monoclinic ZnC4H4O4 (C2, No. 5), neutral V(O) center (site 2 of 2), 52-atom supercell by HSE06 -> theoretical widest gap near the Fermi level 4.638 eV, theoretical gap between filled and empty levels 4.638 eV